DFT results

Formula, Method, Remark, Thermodynamic threshold energy at 0 K [eV]
gas-phase dissociative ionization e⁻ + PH2Me → PH2 + CH3⁺ + 2 e⁻, CCSD(T)//ωB97X-D3(BJ), not checked against measurements, 12.79
loss of Br⁻ from HfClBr2 on gas-phase electron attachment to leave neutral HfClBr, r2SCAN-D4//ωB97X-D3(BJ), not checked against measurements, 1.42